Q: What does DFT (r2SCAN) give for Cd2Al2Te5 [P1]?
A: The calculated E_g^dir is 2.04 eV.

Q: What does hybrid DFT (HSE06) give for Cs3PaO4 [Pmmm]?
A: The calculated E_g^dir is 2.51 eV.

Task: estimate the hybrid DFT (HSE06) result for rubidium tantalate [R-3].
Answer: calculated E_g^dir 6.01 eV

Q: What does hybrid DFT (HSE06) give for PmZnSbO [P4/nmm] (remark: 4f levels left out)?
A: The calculated E_g^dir is 0.85 eV.